Simulation summary

Eu2SiO4 (P21/m)
functional: r²SCAN+rVV10
ρ_calc: 6.58 g/cc
E_compound − E_competing phases: 78 meV per atom
E_coh: 6.22 eV atom⁻¹
expt.: Eu2SiO4 (monoclinic, P21/c): density 6.67 g/cm³ (single crystal, 293 K)

AlTi2V (Fm-3m)
functional: r²SCAN
ρ_calc: 4.51 g/cc
E_compound − E_competing phases: 22 meV per atom
E_coh: 4.67 eV atom⁻¹
DOS at the Fermi level: 0.54 per eV per atom

NaO9OsSr2Tc2 (P-3)
functional: r²SCAN
ρ_calc: 6.74 g/cc
E_coh: 5.48 eV atom⁻¹

CSSc2 (P63/mmc)
functional: r²SCAN+rVV10
ρ_calc: 3.65 g/cc
E_coh: 6.38 eV atom⁻¹
DOS at the Fermi level: 0.02 per eV per atom

Cu2Sb-type MnSbZn
functional: GGA-PBE
ρ_calc: 7.59 g/cc
E_compound − E_competing phases: 22 meV per atom
E_coh: 2.58 eV atom⁻¹
DOS at the Fermi level: 0.52 per eV per atom
expt.: density 7.11 g/cm³ (ZrSiSe type, refined occupancies Mn 0.889, Zn 0.942, X-ray diffraction)

CsCuSe (P4/nmm)
functional: r²SCAN
ρ_calc: 5.56 g/cc
E_compound − E_competing phases: 104 meV per atom
E_coh: 3.06 eV atom⁻¹

Ru2P (Fm-3m)
functional: r²SCAN
ρ_calc: 9.25 g/cc
E_coh: 5.69 eV atom⁻¹
DOS at the Fermi level: 1.20 per eV per atom
expt.: Ru2P (Pnma): density 9.855 g/cm³ (x-ray)

InNY3 (Pm-3m)
functional: GGA-PBE
ρ_calc: 5.86 g/cc
E_coh: 5.06 eV atom⁻¹
DOS at the Fermi level: 0.41 per eV per atom

As3CsK2Zn3 (P63/mcm)
functional: r²SCAN+rVV10
ρ_calc: 4.24 g/cc
E_compound − E_competing phases: 22 meV per atom
E_coh: 2.44 eV atom⁻¹

CaZrNb2N4 (Pnnm)
functional: r²SCAN
ρ_calc: 6.72 g/cc
E_compound − E_competing phases: -12 meV per atom
E_coh: 6.54 eV atom⁻¹
DOS at the Fermi level: 0.014 per eV per atom

Lu4MgNi2Y2 (Immm)
functional: r²SCAN
ρ_calc: 7.76 g/cc
E_coh: 4.27 eV atom⁻¹
DOS at the Fermi level: 0.922 per eV per atom

Cu2Ge3Mn4Ni7 (Cm)
functional: r²SCAN
ρ_calc: 8.47 g/cc
E_coh: 4.29 eV atom⁻¹
DOS at the Fermi level: 0.375 per eV per atom

H2K2P (Imm2)
functional: GGA-PBEsol
ρ_calc: 1.58 g/cc

ZrTa6B4C5 (R3m)
functional: r²SCAN
ρ_calc: 12.58 g/cc
E_compound − E_competing phases: 20 meV per atom
E_coh: 8.02 eV atom⁻¹
DOS at the Fermi level: 0.25 per eV per atom

GdAl2 (P63/mmc)
functional: GGA-PBE
ρ_calc: 5.65 g/cc
E_compound − E_competing phases: 17 meV per atom
E_coh: 4.03 eV atom⁻¹
DOS at the Fermi level: 0.58 per eV per atom
expt.: GdAl2 (Fd-3m): density 5.689 g/cm³ (X-ray density)

InLiPbYb (Pmmm)
functional: r²SCAN
ρ_calc: 8.44 g/cc
E_compound − E_competing phases: 38 meV per atom
E_coh: 2.69 eV atom⁻¹
DOS at the Fermi level: 0.36 per eV per atom

Pt4Sb3Sn6Te3 (R3)
functional: r²SCAN
ρ_calc: 8.72 g/cc
E_coh: 3.97 eV atom⁻¹
DOS at the Fermi level: 0.29 per eV per atom

NaInS2 (R-3m)
functional: r²SCAN+rVV10
ρ_calc: 4.07 g/cc
E_compound − E_competing phases: -82 meV per atom
E_coh: 3.60 eV atom⁻¹

La2NiPt (Amm2)
functional: r²SCAN
ρ_calc: 9.13 g/cc
E_compound − E_competing phases: 7 meV per atom
E_coh: 5.31 eV atom⁻¹
DOS at the Fermi level: 0.76 per eV per atom

C3Nb3Ta2Te4 (P3m1)
functional: GGA-PBE
ρ_calc: 8.19 g/cc
E_compound − E_competing phases: 40 meV per atom
E_coh: 6.37 eV atom⁻¹
DOS at the Fermi level: 0.23 per eV per atom

B19 AuTi (Pmma)
functional: r²SCAN
ρ_calc: 12.05 g/cc
E_compound − E_competing phases: -23 meV per atom
E_coh: 4.53 eV atom⁻¹
DOS at the Fermi level: 0.77 per eV per atom

ClP4Tl (P21/m)
functional: r²SCAN+rVV10
ρ_calc: 4.03 g/cc
E_coh: 3.33 eV atom⁻¹

KO6Ti2Zr (P21)
functional: r²SCAN+U
ρ_calc: 4.66 g/cc
E_compound − E_competing phases: 71 meV per atom

Ba2ZnUO6 (Fm-3m)
functional: r²SCAN
ρ_calc: 7.56 g/cc
E_compound − E_competing phases: 5 meV per atom
E_coh: 5.83 eV atom⁻¹